| compound | system | functional | remark | transition-state destabilisation relative to the clean surface, both energies referenced to the gas (positive = less stable) [eV] |
|---|---|---|---|---|
| NH3* → NH2* + H* on Ru(0001) with 3.1 Me-amd per nm² | 1.59 nm² cell, Me-amd: N,N'-dimethylacetamidinate | optB88-vdW//rev-vdW-DF2 | the same calculation in rev-vdW-DF2 missed its lab check on clean surfaces' barriers; the clean surface's cell may differ in width | 0.56 |
| the reaction SiH4* → SiH3* + H* on Mo(110) precovered with 2.3 (Cp) per nm² | 1.75 nm² cell | optB88-vdW//rev-vdW-DF2 | the same calculation in rev-vdW-DF2 missed its lab check on clean surfaces' barriers; the clean surface's value is doubtful; the clean surface's cell may differ in width | -0.04 |
| the reaction CH3CH2OH* → CH3CHOH* + H* on Ir(111) precovered with 1.9 hfac per nm² | 1.61 nm² cell, hfac: hexafluoroacetylacetonate | RPBE//rev-vdW-DF2 | the barrier may be too high, as the path starts above the reactants' lowest state; the clean surface's cell may differ in width | 0.46 |